Simulation summary

With WC, we obtain for a neutral vacant Cd site (VCd) in Be₃CdS₂Te₂ (R3m, no. 160) (vs. pure elements, 32 atoms/cell) (remark: doubtful: it includes the strain energy of another functional's geometry) a formation enthalpy of 2.64 eV.
With DFT (LDA), we obtain for FeSb₂ (Pnnm, no. 58) a net magnetization of 0.34 μB per atom.
Calculations on Mn substituting for Ni in CoNi3Si8 (Pm-3m) (1 in 6) with DFT-PBEsol yield a lattice parameter a of 5.353 Å, an average distance from the dopant site to its 8 nearest neighbors of 2.296 Å and a volume change per atom of -0.008 %.
Calculations on ordered Na₀.₅K₀.₅Cl(11-20) (R-3m, no. 166) (film 10.6 angstroms in thickness) with DFT (r2SCAN) yield an E_vac − E_VBM of 6.25 eV.
With DFT (r2SCAN), we obtain for a neutral vacant Cd site (VCd) in Cu3Au-type Pt₃Cd (32-atom host supercell) an average outward relaxation of the first-neighbor shell around the defect of -0.072 Å and a maximum displacement of a host atom from its unrelaxed position of 0.072 Å.
Calculations on a neutral vacant Nb site (VNb) (site 2 of 4) in HfTaNb₄N₆ (Amm2, no. 38) (vs. pure elements, 24 atoms/cell) with DFT-PBE (remark: doubtful: it includes the strain energy of another functional's geometry) yield a formation enthalpy of 1.28 eV.
Calculations on Fe substituting for Ga (site 1 of 4) in InGa4AlP6 (P3m1) (1 in 12) with MACE-MPA-0 (machine-learned potential) yield a substitution energy E_sub of 1.44 eV.
Calculations on Sb at the Sn position (SbSn) in ordered Si₀.₅Sn₀.₅ (Pmma, no. 51) (1/16 substitution) with PW91 (remark: doubtful: it includes the strain energy of another functional's geometry) yield a substitution energy E_sub of 0.40 eV.
With hybrid DFT (HSE06), we obtain for Pb at the In position (PbIn) (site 6 of 8) in In₈Te₂Se₃S₃ (P3m1, no. 156) (12.5% Pb substitution) a theoretical E_gap (HOMO-LUMO) of 0.133 eV, a M_tot per cell of 1 Bohr magnetons and a highest spin magnetic moment among all atomic sites of 0.210 Bohr magnetons.
With DFT (r2SCAN), we obtain for rutile GeO₂(100) (P4₂/mnm, no. 136) (film 13.3 angstroms in thickness) a theoretical VBM–CBM gap of 2.83 eV. In experiments on bulk GeO2 (rutile, P42/mnm), the optical gap is 5.35 eV (direct-allowed transition).
With DFT (LDA), we obtain for In at the Ge position (InGe) (site 6 of 6) in ordered Sn₀.₄Ge₀.₆ (Cm, no. 8) (1/18 substitution) (remark: doubtful: it includes the strain energy of another functional's geometry) a substitution energy E_sub of 0.40 eV.
With HSE06@PBE, we obtain for ordered Ge₀.₅Sn₀.₅O₂(010) (Cmmm, no. 65) (film 10.0 angstroms in thickness) an E_vac − E_CBM of 6.32 eV.